DFT results

Task: estimate the WC result for B19 MoRh in Pmma.
Answer: DOS near E<sub>F</sub> (about ±0.2 eV) 0.790 states/eV per atom and average band velocity magnitude at E<sub>F</sub> 5.139 10⁵ m/s

Q: What does PET-MAD-S 1.6 (machine-learned potential) give for Nb<sub>4</sub>Co<sub>3</sub>Ir in I4/mmm (uniaxially strained by -4.5% along [110])?
A: The mean atomic volume is 14.4 Å^3/atom.

Task: estimate the SevenNet-0 (machine-learned potential) result for Ni<sub>2</sub>Zn<sub>2</sub>Ge in P-3m1.
Answer: ΔE<sub>f</sub> -0.28 eV/atom

Task: estimate the PET-MAD-S 1.6 (machine-learned potential) result for Al<sub>5</sub>P<sub>3</sub>As<sub>2</sub> in R3m.
Answer: single-crystal elastic constant C44 39.00 GPa, isotropic Poisson ratio (VRH) 0.252, empirical-model Hv 6.678 GPa, longitudinal sound speed in the polycrystalline material 6.757 km/s, aggregate shear-wave velocity V<sub>S</sub> 3.890 km/s and Debye temperature from elastic constants 462.8 K